Computed values

Cu1 Se4 Te1 [#13] by r²SCAN+rVV10 -> reflectance at a wavelength of 450 nm 43 %, reflectance at a wavelength of 550 nm 44 %, reflectance at a wavelength of 633 nm 46 %, reflectance at a wavelength of 650 nm 46 %
Au4 Y2 Zn5 [#69] by r2SCAN -> reflectance at a wavelength of 450 nm 52 %, reflectance at a wavelength of 550 nm 61 %, reflectance at a wavelength of 633 nm 65 %, reflectance at a wavelength of 650 nm 66 %
In2 Mn1 Sc6 [#189] by r2SCAN -> reflectance at a wavelength of 450 nm 44 %, reflectance at a wavelength of 550 nm 41 %, reflectance at a wavelength of 633 nm 45 %, reflectance at a wavelength of 650 nm 46 %
Ag1 Cu2 Pt3 [#164] by r2SCAN -> reflectance at a wavelength of 450 nm 58 %, reflectance at a wavelength of 550 nm 62 %, reflectance at a wavelength of 633 nm 66 %, reflectance at a wavelength of 650 nm 67 %
Al3 Ti1 [#139] by r2SCAN -> reflectance at a wavelength of 450 nm 54 %, reflectance at a wavelength of 550 nm 54 %, reflectance at a wavelength of 633 nm 54 %, reflectance at a wavelength of 650 nm 55 %
La6Ge2SbSe3 [C2/m] by r²SCAN+rVV10 -> reflectance at a wavelength of 450 nm 34 %, reflectance at a wavelength of 550 nm 31 %, reflectance at a wavelength of 633 nm 31 %, reflectance at a wavelength of 650 nm 31 %
Ag3TeSe2 [C2/m] by r²SCAN+rVV10 -> reflectance at a wavelength of 450 nm 32 %, reflectance at a wavelength of 550 nm 29 %, reflectance at a wavelength of 633 nm 30 %, reflectance at a wavelength of 650 nm 30 %
Ba2 Sr1 Te2 [#127] by r²SCAN+rVV10 -> reflectance at a wavelength of 450 nm 18 %, reflectance at a wavelength of 550 nm 17 %, reflectance at a wavelength of 633 nm 24 %, reflectance at a wavelength of 650 nm 25 %
Al1 Ca5 [#65] by r2SCAN -> reflectance at a wavelength of 450 nm 53 %, reflectance at a wavelength of 550 nm 66 %, reflectance at a wavelength of 633 nm 66 %, reflectance at a wavelength of 650 nm 65 %
Ba6 Pt1 Rh1 Sr2 [#225] by r2SCAN -> reflectance at a wavelength of 450 nm 48 %, reflectance at a wavelength of 550 nm 49 %, reflectance at a wavelength of 633 nm 52 %, reflectance at a wavelength of 650 nm 51 %
As2 Ca1 Mn1 Pd1 [#119] by r2SCAN -> reflectance at a wavelength of 450 nm 39 %, reflectance at a wavelength of 550 nm 38 %, reflectance at a wavelength of 633 nm 42 %, reflectance at a wavelength of 650 nm 43 %
Ag4 La5 Zn1 [#123] by r2SCAN -> reflectance at a wavelength of 450 nm 49 %, reflectance at a wavelength of 550 nm 55 %, reflectance at a wavelength of 633 nm 55 %, reflectance at a wavelength of 650 nm 56 %